PBEsol+D3 run on SnGeO4 (I41/a), (001) surface, 10.9 Å film finished: electron affinity = 6.8 eV
PBEsol run on CdZn2O3 (0 1 0) surface (Imm2, orthorhombic), d_slab = 15.0 Å finished: electron affinity = 5.6 eV
HSE03 run on rock-salt AgCl (Fm-3m), (001) surface, 13.6 Å film finished: electron affinity = 3.9 eV [expt.: AgCl (Fm-3m): electron affinity 3 eV]
LDA run on CaHfNP (R3m), (11-20) surface, 7.0 Å film finished: electron affinity = 3.0 eV
SCAN run on Al2Ga4Se5S, two-dimensional (2D) nanosheet (remark: doubtful) finished: electron affinity = 3.6 eV
HSE06 run on Al2PAs (11-20) surface (R3m, rhombohedral), d_slab = 9.9 Å finished: electron affinity = 4.5 eV
HSE06@PBE run on β-Si3N4 (0001) surface (P63/m, hexagonal), d_slab = 4.4 Å finished: electron affinity = 4.1 eV [expt.: Si3N4 (amorphous): electron affinity 2 eV]
PBE+D3(BJ) run on LiBSe2 (11-20) surface (P3m1, trigonal), d_slab = 5.3 Å finished: electron affinity = 4.0 eV